formula & case & theory & remark & log10 of the reaction probability per collision from the gas (300 °C, if the layer doesn't block it) \\
\hline
Rh(hfac)(CO)2* → Rh(CF3C(O)CC(CF3)O)(CO)2* + H* on Rh(211) with 5.6 CH3 nm⁻² preadsorbed & 1.78 nm² cell, hfac: hexafluoroacetylacetonate & harmonic transition-state theory on RPBE//rev-vdW-DF2 & may be too fast, as any rise to the separated fragments isn't counted & -38.7 \\
the reaction Mo(PhMe)2* → Mo(cyclo[C(CH2)CHCHCHCHCH])(PhMe)* + H* on Mo(110) precovered with 1.1 PhMe per nm² & 1.75 nm² cell & harmonic transition-state theory on rev-vdW-DF2 & this method missed its lab check on clean surfaces' barriers; the barrier may be far too high, as the path may not begin at the reactant's lowest pose; any barrier to entering the layer is left out; may be too fast, as any rise to the separated fragments isn't counted & 0.0 \\
reaction Ir(EtCp)(cod)* → Ir(cyclo[C(CHCH3)CHCHCHCH])(cod)* + H* on Ir(211) precovered with 7.7 NH per nm² & 1.82 nm² cell, cod: 1,5-cyclooctadiene & harmonic transition-state theory on rev-vdW-DF2 & this method missed its lab check on clean surfaces' barriers; may be too fast, as any rise to the separated fragments isn't counted & -7.7 \\
N2H4* dissociation to NH2NH* + H* on NH/Ru(10-15) with 8.9 NH species/nm² & supercell area of 1.35 nm² & harmonic transition-state theory on rev-vdW-DF2 & this method missed its lab check on clean surfaces' barriers; any barrier to entering the layer is left out & -0.3 \\